Simulation summary

DFT-PBEsol predicts that KYSO (P2/m) has an incompressibility of 54 GPa.
DFT (LDA) gives a neutral vacant P site in In3NPAs (P3m1, trigonal) (24-atom cell, from the pure elements) a ΔEf of 1.68 eV.